Computed values

| Formula | Space group | Case | Theory | Result | measured |
|---|---|---|---|---|---|
| Bi2Fe2Al2O9 | Pbam | - | r2SCAN | formation energy -2.08 eV per atom | - |
| Tl2Be3S4 | Ibam | - | r²SCAN+rVV10 | volume 19.0 Å³ per atom | - |
| CsYbBr3 | P4/mbm | - | PBE | formation energy -1.91 eV per atom | - |
| CrReF6 | P-1 | - | r²SCAN+U | volume 13.6 Å³ per atom | - |
| lithium aluminum diselenide | Pna2_1 | - | r²SCANh | formation energy -1.30 eV per atom | - |
| Li2CdSiS4 | Pna21 | - | HSEsol | volume 20.4 Å³ per atom | - |
| Bi2O2(CN2) | Fmmm | - | r2SCAN | density 7.72 g/cm³; energy above competing phases 235 meV/atom; cohesive energy 4.35 eV/atom | - |
| Sr3TaAs3O | R3m | - | PBE | computed least direct gap 0.61 eV | - |
| YCo2Si2 | I4/mmm | - | r2SCAN | shear modulus 109 GPa; Young's modulus 266 GPa | - |
| Li2AgPb | F-43m | - | PBE | formation energy -0.27 eV per atom | - |
| BaUAu4Si4 | P4/mmm | - | PBE | formation energy -0.34 eV per atom | - |
| wurtzite ZnSe | P63mc | - | r2SCAN | computed least direct gap 1.92 eV | band gap 2.8 eV (wurtzite, 0 K, direct) |
| yttrium oxide bromide | P4/nmm | - | HSE06 | computed least direct gap 5.69 eV | - |
| LiFe2VS4 | P-42m | - | r²SCAN+rVV10 | density 3.19 g/cm³; energy above competing phases 58 meV/atom; cohesive energy 4.49 eV/atom | - |
| C1b MnNiSb | - | transition: Curie | r²SCAN linear response | mean-field Curie temperature by linear response 1208 K; Curie-Weiss temperature by linear response 1208 K; magnon bandwidth by linear response 199 meV; spin-wave stiffness by linear response 333 meV Å² | Curie-Weiss temperature 910 K |
| KSrTaO4 | Cmcm | - | r2SCAN | density 6.05 g/cm³; cohesive energy 6.11 eV/atom | - |
| silver(III) fluoride | R-3c | - | r²SCANh | net magnetic moment 0.00 μB per atom | - |
| niobium(IV) selenide | P-3m1 | - | r²SCAN+D4 | largest atomic moment 0.55 μB; magnetisation 0.15 T; size of the spin polarisation at Fermi level 64 %; lead of parallel spins over the best other order 0.0 meV per magnetic atom | - |
| HfMn6Ge6 | Immm | - | r2SCAN | largest atomic moment 2.47 μB; magnetisation 0.86 T; size of the spin polarisation at Fermi level 1 %; lead of parallel spins over the best other order 30 meV per magnetic atom | - |
| BaSc2OF6 | Cmmm | - | HSE06 | computed least direct gap 6.70 eV | - |
| LiNiRhCl6 | R3 | - | r2SCAN | computed least direct gap 2.23 eV | - |
| Ba2CdBeTe4 | I-42m | - | r²SCAN+rVV10 | net magnetic moment 0.00 μB per atom | - |
| calcite-type iron(III) borate | - | - | r2SCAN | bulk modulus 193 GPa | bulk modulus 223.5 GPa (trigonal, 298 K, adiabatic, Hill average from measured single-crystal stiffnesses, Brillouin scattering) |
| NaLi5F6 | C2/m | - | HSE06 | formation energy -2.99 eV per atom | - |